Calculated properties

BaCu$_{2}$TiTe$_{3}$Se (P1) was studied in r²SCAN+D3(BJ)-ATM, where its lowest optical phonon at the zone centre (negative if imaginary) equals 22.48 cm⁻¹. Rb2CdF2I2 (I4/mmm) was studied in PBEsol, where its lowest optical phonon at the zone centre (negative if imaginary) equals 35.11 cm⁻¹, its mean electronic relative permittivity equals 3.414, its long-wavelength refractive index (mean over directions) equals 1.848 and its birefringence (extraordinary less ordinary index) equals 0.156. Within PBEsol, Pt$_{8}$AgAu (P2/m) is found to have a lowest optical phonon at the zone centre (negative if imaginary) of 35.73 cm⁻¹. Within r2SCAN, zinc-blende MgSe (F-43m) (+2.4% biaxial strain in the (001) plane) is found to have a lowest optical phonon at the zone centre (negative if imaginary) of 260.3 cm⁻¹, a mean lattice thermal conductivity at 300 K of 26.32 W/(m K), a lattice thermal conductivity across the c axis at 300 K of 26.66 W/(m K), a lattice thermal conductivity along the c axis at 300 K of 25.63 W/(m K) and a mean lattice thermal conductivity at 300 K with a single isotope of each element of 29.20 W/(m K). ScRhAg$_{2}$ (I4/mmm) was studied in PBEsol, where its lowest optical phonon at the zone centre (negative if imaginary) equals 113.4 cm⁻¹, its resistivity from phonons at 300 K (in the basal plane) equals 15.67 μΩ cm, its resistivity from phonons at 300 K (along c) equals 9.651 μΩ cm, its electron-phonon coupling constant λ equals 0.200 and its electrons' mean free path at 300 K equals 15.18 nm. Within PET-MAD-S 1.6 (machine-learned potential), Y3AgAl5 (P-62m) is found to have a lowest optical phonon at the zone centre (negative if imaginary) of 95.41 cm⁻¹. Within HSE06, CoPtF6 (R-3) (-1.6% biaxial strain in the (10-10) plane) is found to have a lowest optical phonon at the zone centre (negative if imaginary) of 132.4 cm⁻¹. ScMo$_{5}$ (C2/m) ((001) biaxial strain, ε = -1.5%) was studied in r2SCAN, where its lowest optical phonon at the zone centre (negative if imaginary) equals 147.1 cm⁻¹. Within PET-MAD-S 1.6 (machine-learned potential), SrMgZnGa$_{2}$ (I-4m2) is found to have a lowest optical phonon at the zone centre (negative if imaginary) of 91.78 cm⁻¹. CdMg3SeTe3 (Amm2) was studied in r2SCAN, where its lowest optical phonon at the zone centre (negative if imaginary) equals 37.55 cm⁻¹. Within r2SCAN, ScZr$_{3}$C (Pm-3m) is found to have a lowest optical phonon at the zone centre (negative if imaginary) of 130.8 cm⁻¹. Within CAM-B3LYP+SOC, BaCa$_{3}$Te$_{4}$ (P4/mmm) is found to have a lowest optical phonon at the zone centre (negative if imaginary) of 37.77 cm⁻¹. alpha-Bi$_{2}$SeO$_{5}$ (Aem2) ((001) biaxial strain, ε = +4.5%) was studied in r²SCAN+D3(BJ), where its lowest optical phonon at the zone centre (negative if imaginary) equals 21.14 cm⁻¹. Within r2SCAN, In$_{2}$GaB$_{6}$ (R-3m) (remark: doubtful) is found to have a lowest optical phonon at the zone centre (negative if imaginary) of -64.47 cm⁻¹. Ga2Sc2AlN5 (R3m) (at 12 GPa) was studied in r2SCAN, where its lowest optical phonon at the zone centre (negative if imaginary) equals 116.7 cm⁻¹, its mean electronic relative permittivity equals 7.732 and its long-wavelength refractive index (mean over directions) equals 2.781. CaCu$_{2}$SiSe$_{4}$ (I-42m) was studied in HSE06, where its lowest optical phonon at the zone centre (negative if imaginary) equals 42.63 cm⁻¹. Within PBEsol, ScAg$_{2}$InO$_{4}$ (P-3m1) is found to have a lowest optical phonon at the zone centre (negative if imaginary) of 32.68 cm⁻¹, a mean electronic relative permittivity of 5.943, a mean lattice thermal conductivity at 300 K of 15.81 W/(m K), a lattice thermal conductivity along the c axis at 300 K of 19.30 W/(m K), a mean lattice thermal conductivity at 300 K with a single isotope of each element of 15.86 W/(m K) and a long-wavelength refractive index (mean over directions) of 2.438. L12 Ni$_{3}$Fe (Pm-3m) ((001)-plane biaxial strain: +2.4%, cell clamped out of plane) was studied in MACE-MPA-0 (machine-learned potential), where its lowest optical phonon at the zone centre (negative if imaginary) equals 170.2 cm⁻¹. Within PBEsol, NbCu$_{2}$ (P6/mmm) (at 12 gigapascals) is found to have a lowest optical phonon at the zone centre (negative if imaginary) of 114.6 cm⁻¹. CsNaO$_{2}$Cl (Cm) was studied in r2SCAN, where its lowest optical phonon at the zone centre (negative if imaginary) equals 58.57 cm⁻¹. Within PBEsol, Na2CaSnSTe3 (Cm) (+3% biaxial strain in the (100) plane, other dimensions held) is found to have a lowest optical phonon at the zone centre (negative if imaginary) of 28.68 cm⁻¹. MgGeO3 (P21/m) (+1.2% biaxial strain in the (001) plane) was studied in r²SCAN+D3(BJ), where its lowest optical phonon at the zone centre (negative if imaginary) equals 89.11 cm⁻¹. cubic TiS$_{2}$ (Fd-3m) was studied in r2SCAN (remark: doubtful), where its lowest optical phonon at the zone centre (negative if imaginary) equals -58.20 cm⁻¹. V$_{5}$Ni (Cmmm) was studied in r2SCAN, where its lowest optical phonon at the zone centre (negative if imaginary) equals 143.5 cm⁻¹.